Pd4Pt4Cu (I4/mmm) / r²SCAN / product of resistivity and electron mean free path along the least favourable axis: 7.14 ×10⁻¹⁶ Ω m²
MgBi3 (Imm2) / r2SCAN+rVV10 / product of resistivity and electron mean free path along the least favourable axis: 23.7 ×10⁻¹⁶ Ω m²
Sr2MgNi4Sn3 (P-4m2) / r²SCAN / product of resistivity and electron mean free path along the least favourable axis: 24.2 ×10⁻¹⁶ Ω m²
Ta2WAu (Cmmm) / r²SCAN / product of resistivity and electron mean free path along the least favourable axis: 20.5 ×10⁻¹⁶ Ω m²
La2Cu4InGa3 (P-4m2) / r²SCAN / product of resistivity and electron mean free path along the least favourable axis: 18.8 ×10⁻¹⁶ Ω m²
YTiN2 (R-3m) / r²SCAN / product of resistivity and electron mean free path along the least favourable axis: 12.1 ×10⁻¹⁶ Ω m²
FeRh6Cu (P4/mmm) / r²SCAN / product of resistivity and electron mean free path along the least favourable axis: 6.86 ×10⁻¹⁶ Ω m² / degree of transport spin polarisation: 23 %
CaYNi2 (R3m) / r2SCAN+rVV10 / product of resistivity and electron mean free path along the least favourable axis: 23.8 ×10⁻¹⁶ Ω m² / degree of transport spin polarisation: 16 %